Calculations on hexagonal vanadium phosphide (space group P-6m2) with r²SCAN+rVV10 yield a density of states within about 0.4 eV of the Fermi level of 0.427 states/eV per atom, a Drude plasma energy (mean over directions) of 2.305 eV, a Drude plasma energy (in the basal plane) of 1.991 eV, a Drude plasma energy (along c) of 2.830 eV, a resistivity times mean free path, ρλ (mean over directions) of 31.61 10⁻¹⁶ Ω m² and a resistivity times mean free path, ρλ (in the basal plane) of 37.94 10⁻¹⁶ Ω m².
Calculations on cubic tantalum hemicarbide (space group Fd-3m) with r2SCAN yield a density of states within about 0.4 eV of the Fermi level of 0.649 states/eV per atom.